Computed values

r2SCAN+rVV10 predicts that Cs₂AgRhF₆ [#225] has a mass per unit volume of 5.81 g/cc, an energy relative to the most stable decomposition products of -49 meV atom⁻¹ and a cohesive energy of the solid of 3.90 eV atom⁻¹.
isotropic Eliashberg theory in PBEsol gives AuSb [#225] a superconducting transition temperature from isotropic Eliashberg theory of 2.9 K.
r2SCAN+rVV10 gives Cs2NiSb2 [Cmmm] a mass per unit volume of 5.23 g/cc, an energy relative to the most stable decomposition products of 61 meV atom⁻¹, a cohesive energy of the solid of 2.85 eV atom⁻¹ and a density of states at the Fermi level of 0.32 per eV per atom.
In experiments on RhAs (cherepanovite, Pnma), the density is 9.72 g/cm³ (natural mineral with minor Ru, Pt, Ni, calculated from X-ray cell). r²SCAN predicts that rhodium monoarsenide [#194] has a mass per unit volume of 9.15 g/cc, an energy relative to the most stable decomposition products of 99 meV atom⁻¹, a cohesive energy of the solid of 4.60 eV atom⁻¹ and a density of states at the Fermi level of 0.59 per eV per atom.